La2Ni2O5 in P42/m by r2SCAN+U -> elastic constant (C11) 228 GPa, elastic constant (C12) 109 GPa, elastic constant (C13) 82.2 GPa, elastic constant (C33) 319 GPa, elastic constant (C44) 49.1 GPa, elastic constant (C66) 71.5 GPa
orthorhombic K2Be3SiAs4 in C222 by DFT-r2SCAN -> elastic constant (C11) 80.9 GPa, elastic constant (C12) 15.0 GPa, elastic constant (C13) 52.1 GPa, elastic constant (C22) 61.2 GPa, elastic constant (C23) 14.8 GPa, elastic constant (C33) 81.0 GPa
triclinic C24H22Br6N4O2Pt in P-1 by r2SCAN+rVV10 -> elastic constant (C24) 1.0 GPa, elastic constant (C25) 0.8 GPa, elastic constant (C26) -4.9 GPa, elastic constant (C34) 1.3 GPa, elastic constant (C35) 4.4 GPa, elastic constant (C36) -1.4 GPa
tetragonal MgZr2Ir3 in P4/mmm by DFT-r2SCAN -> elastic constant (C11) 239 GPa, elastic constant (C12) 119 GPa, elastic constant (C13) 142 GPa, elastic constant (C33) 227 GPa, elastic constant (C44) 70.9 GPa, elastic constant (C66) 79.3 GPa
orthorhombic Bi4Ti3O12 in Aea2 by DFT-r2SCAN -> elastic constant (C11) 108 GPa, elastic constant (C12) 59.3 GPa, elastic constant (C13) 59.1 GPa, elastic constant (C22) 197 GPa, elastic constant (C23) 17.8 GPa, elastic constant (C33) 123 GPa
Ag2Au in Cm by DFT-r2SCAN -> elastic constant (C46) -0.1 GPa
monoclinic C20H15AuN2Sn in C2/c by r2SCAN+rVV10 -> elastic constant (C44) 5.1 GPa, elastic constant (C55) 6.5 GPa, elastic constant (C66) 3.2 GPa, elastic constant (C15) 0.8 GPa, elastic constant (C25) -2.0 GPa, elastic constant (C35) 11.6 GPa
cubic La6Bi2ON in Fm-3m by r2SCAN+rVV10 -> elastic constant (C11) 139 GPa, elastic constant (C12) 46.3 GPa, elastic constant (C44) 33.8 GPa